Simulation summary

When a Pd_Co center in fluorite-type CoSi2 (#225) (site fraction 1/8) is calculated with PBEsol, the substitution energy is 0.69 eV.
When a Ti_Nb center (site 2 of 4) in Nb2AsP (#1) (site fraction 1/12) is calculated with r2SCAN, the substitution energy is -0.01 eV.
When Hf substituting for Sn in Heusler LiAg2Sn (Fm-3m) (1 in 8) is calculated with r2SCAN, the substitution energy is 1.74 eV.
When an Au_Rh center in Rh (#225) (site fraction 1/27) is calculated with PBEsol, the substitution energy is 0.76 eV.
When an O_N center in NbTa2N3 (#174) (site fraction 1/18) is calculated with PBEsol (remark: doubtful: it includes the strain energy of another functional's geometry), the substitution energy is -0.37 eV.
We ran r2SCAN on a Mo_Ta center in Ta3CN2 (#155) (site fraction 1/12) and found that its substitution energy is 0.54 eV.
When a Zn_Ga center in Ga3InAs4 (#215) (site fraction 1/12) is calculated with AM05 (remark: doubtful: it includes the strain energy of another functional's geometry), the substitution energy is 0.73 eV.
We ran LDA on a B_Si center in stannite-type HgCu2SiTe4 (site fraction 1/4) (remark: doubtful: it includes the strain energy of another functional's geometry) and found that its substitution energy is 0.96 eV.
We ran r2SCAN on a W_V center (8-fold site) in hexagonal V5Si3 (site fraction 1/20) (remark: doubtful: it includes the strain energy of another functional's geometry) and found that its substitution energy is 1.07 eV.
When a Sn_Al center in AlGa2AsSb2 (#44) (site fraction 1/5) is calculated with MS2 (remark: doubtful: it includes the strain energy of another functional's geometry), the substitution energy is 1.46 eV.
When an O_N center (next to 1 Al and 3 Ga) in AlGaN2 (#156) (site fraction 1/18) is calculated with PBE (remark: doubtful: it includes the strain energy of another functional's geometry), the substitution energy is -0.79 eV.
We ran AM05 on Sn substituting for Sb (site 1 of 2) in GeBi2Sb2Te7 (P3m1) (1 in 6) (remark: doubtful: it includes the strain energy of another functional's geometry) and found that its substitution energy is -0.08 eV.